| Formula | Symmetry | Functional | Remark | Maximum local magnetic moment [μB] | Saturation magnetic polarisation Js [T] | E(lowest non-FM order) − E(FM) [meV per magnetic atom] |
|---|---|---|---|---|---|---|
| UAl2SrO6 | Pmn21, no. 31 | DFT-r2SCAN | the magnetic order is undecided | 1.69 | 0.22 | 0.0 |